{"compound": "Zn₅MoZr₆", "space_group": "Cmmm", "method": "r²SCAN", "Drude plasma energy ħΩ_p [eV]": 2.55, "vF,rms [×10⁵ m/s]": 2.62, "product of resistivity and mean free path [×10⁻¹⁶ Ω m²]": 21.4, "min. plasma freq. [eV]": 1.96, "maximum Drude plasma frequency [eV]": 2.83, "best-axis ρλ [×10⁻¹⁶ Ω m²]": 17.6}